Compound & Symmetry & System & Functional & Remark & Result \\
\hline
K$_{3}$H$_{2}$F & Immm & at 1.5 GPa & r2SCAN & - & calculated direct gap E$_{g}$,dir 4.536 eV \\
PtMn$_{2}$Cr & P4/mmm & - & optB88-vdW & doubtful & magnetic moment per atom 0.52 μB per atom \\
Sn$_{4}$ScZrY$_{2}$ & Cm & - & PET-MAD-S 1.6 (machine-learned potential) & - & transverse acoustic velocity v$_{T}$ in polycrystalline form 2.697 km/s; Debye temperature from elastic constants 302.4 K \\
BaZnBO3F & P-6 & - & r2SCAN+D3(BJ)-ATM & without LO-TO splitting & top zone-centre optical mode 1257 1/cm \\